Calculated properties

We ran rev-vdW-DF2 on CH2CHCH2(a) → CH2CHCH(a) + H(a) on the Ru(0001) facet and found that its d_TS(C-H), breaking bond is 1.56 Å, its abs(ν_imag) at the TS, rigid slab is 822 1/cm, its net Bader charge on the adsorbate in the activated complex is -0.53 e and its zero-point energy correction to the forward activation energy is -0.13 eV.
We ran rev-vdW-DF2 on C2H2(a) → CHC(a) + H(a) on the Ni(111) facet and found that its d_TS(C-H), breaking bond is 1.77 Å, its abs(ν_imag) at the TS, rigid slab is 770 1/cm, its net Bader charge on the adsorbate in the activated complex is -0.64 e and its zero-point energy correction to the forward activation energy is -0.15 eV.
We ran rev-vdW-DF2 on the reaction CH2CH* + O* → C2H2* + OH* on the Ir(211) surface and found that its d_TS(C-H), breaking bond is 1.42 Å, its d_TS(H-O), forming bond is 1.25 Å, its abs(ν_imag) at the TS, rigid slab is 1619 1/cm, its net Bader charge on the adsorbate in the activated complex is -0.82 e and its zero-point energy correction to the forward activation energy is -0.17 eV.
We ran rev-vdW-DF2 on conversion of surface-bound cyclo[C(CH2CH3)(O)CHCHCHCH] to cyclo[C(CH2CH3)(O)CHCCHCH] by O adatoms, with OH* as co-product, on Rh(211) and found that its d_TS(C-H), breaking bond is 1.42 Å, its d_TS(H-O), forming bond is 1.20 Å, its abs(ν_imag) at the TS, rigid slab is 1332 1/cm, its net Bader charge on the adsorbate in the activated complex is -1.24 e and its zero-point energy correction to the forward activation energy is -0.16 eV.
We ran rev-vdW-DF2 on dissociation of adsorbed cyclo[CCH2CH(O)CHCHCH] into cyclo[CCHCH(O)CHCHCH]* and H* on Mo(110) and found that its d_TS(C-H), breaking bond is 1.56 Å, its abs(ν_imag) at the TS, rigid slab is 1008 1/cm, its net Bader charge on the adsorbate in the activated complex is -1.98 e and its zero-point energy correction to the forward activation energy is -0.16 eV.
We ran rev-vdW-DF2 on CH3C(O)NCH(a) → CH3C(O)NC(a) + H(a) on the Cu(111) facet and found that its d_TS(C-H), breaking bond is 1.57 Å, its abs(ν_imag) at the TS, rigid slab is 844 1/cm, its net Bader charge on the adsorbate in the activated complex is -0.73 e and its zero-point energy correction to the forward activation energy is -0.20 eV.
When the reaction CH3CH(CH)NC(CH3)O* + O* → CH3CH(C)NC(CH3)O* + OH* on the Co(0001) surface is calculated with rev-vdW-DF2, the d_TS(C-H), breaking bond is 2.35 Å, the d_TS(H-O), forming bond is 1.40 Å, the abs(ν_imag) at the TS, rigid slab is 1103 1/cm, the net Bader charge on the adsorbate in the activated complex is -1.72 e and the zero-point energy correction to the forward activation energy is -0.12 eV.
We ran rev-vdW-DF2 on the splitting of adsorbed CCHCHCHCHC into adsorbed CCHCHCHCC and one hydrogen adatom on the silicon-terminated (210) face of TiSi (axis lengths b < c < a) and found that its d_TS(C-H), breaking bond is 1.63 Å, its abs(ν_imag) at the TS, rigid slab is 1023 1/cm, its net Bader charge on the adsorbate in the activated complex is -3.21 e and its zero-point energy correction to the forward activation energy is -0.19 eV.